First-principles data

crystal	symmetry	case	method	result
HfTi3C2N2(110) slab	P4mm	4.4-Å-thick slab	r2SCAN	work function Φ 2.9 eV
MgIrZn2(100) slab	I-4m2	3.8-Å-thick slab	TM	work function Φ 3.6 eV
YAuO	P4/nmm	(100) surface, 7.6 Å film	r2SCAN+rVV10	E_vac − E_CBM 3.2 eV
NbW2S4Te2	Cm	sheet, 2 layers	r2SCAN+rVV10	average nearest-neighbor distance ⟨dNN⟩ 2.486 Å; vertical distance between the top and bottom atoms 10.16 Å; average interlayer spacing 6.492 Å